Computed values

According to transition-state theory on r²SCAN+rVV10, the reaction O-H* + O-SiHMe2* → (O)2SiMe2* + H2 (later ligand exchange; following O-H* + SiH2Me2 → O-SiHMe2* + H2; the grafted Si is bonded to one O of the surface) on a-SiO2 surface, OH coverage 4.1 nm⁻² (1.45 nm² cell) (remark: this method missed its lab check on barriers; one patch of a glass that a learned potential made) has a lg(k/s⁻¹) at 100 °C of -7.8, a lg(k/s⁻¹) at 200 °C of -3.8, a lg(k/s⁻¹) at 300 °C of -1.2 and a lg(k/s⁻¹) at 400 °C of 0.6.
According to transition-state theory on rev-vdW-DF2//r²SCAN+rVV10, the reaction N-H* + Mg(EtCp)2 → N-Mg(EtCp)* + EtCpH (first ligand exchange) on NH2/NH-terminated β-Si3N4(0001) (6.0 and 6.0 nm⁻², respectively) (1.50 nm² cell) (remark: r2SCAN+rVV10 missed its lab check on barriers) has a lg(k/s⁻¹) for passage over the barrier from the adsorbed state at 100 °C of -2.3, a lg(k/s⁻¹) for passage over the barrier from the adsorbed state at 200 °C of 0.8, a lg(k/s⁻¹) for passage over the barrier from the adsorbed state at 300 °C of 2.9 and a lg(k/s⁻¹) for passage over the barrier from the adsorbed state at 400 °C of 4.3.
According to transition-state theory on r²SCAN+rVV10, the reaction SbH3(g) → SbH2* + H* (dissociative adsorption) at the two atoms of one dimer (bare Ge and bare Ge) on 2×1-reconstructed Ge(001), otherwise Cl-terminated (2.56 nm² cell) (remark: this method missed its lab check on barriers) has a common logarithm of the rate constant in s⁻¹ for the adsorbed reactant to cross the barrier at 300 °C of 6.9, a common logarithm of the rate constant in s⁻¹ for the adsorbed reactant to cross the barrier at 400 °C of 7.8 and a common logarithm of the rate constant in s⁻¹ for the adsorbed reactant to cross the barrier at 500 °C of 8.4.